[GGA-PBEsol] TiO (space group P-62m), Pb substituting for Ti (6-fold site), 11.1% Pb: unit-cell edge length a = 5.003 Å, lattice parameter c = 3.056 Å, average distance from the dopant site to its 6 nearest neighbors = 2.452 Å, per-atom volume change ΔV/V0 = 9.705 %
[GGA-PBE] Ru (space group Fm-3m), (111) surface, 4.4 Å film (remark: doubtful: it includes the strain energy of another functional's geometry): γ_surf = 2.27 J/m^2